benzotriazole adsorbed on bare Rh(111), coverage 1.01 per nm², intact by r²SCAN+rVV10 (remark: this method missed its lab check) => adsorbate binding energy E_b (more negative = stronger binding) -3.07 eV
SiH3F_ads on molybdenum (110) by rev-vdW-DF2 (remark: this method missed its lab check) => adsorption energy ΔE_ads (exothermic negative) -2.49 eV, formation energy relative to HF(g), SiH4(g) and H2(g) -3.59 eV
N2 on Al/Ir-terminated IrAl(110) by optB88-vdW//rev-vdW-DF2 (remark: the same calculation in rev-vdW-DF2 missed its lab check) => adsorption energy ΔE_ads (exothermic negative) -0.55 eV, E_form using NH3 gas and H2 gas as references 1.00 eV
atomic Cl adsorbed on bare Cu(100), coverage 0.99 per nm² by rev-vdW-DF2 (remark: the same calculation in r2SCAN+rVV10 missed its lab check) => adsorbate binding energy E_b (more negative = stronger binding) -3.57 eV, binding energy relative to ½ Cl2 (negative = more stable than ½ Cl2) -2.16 eV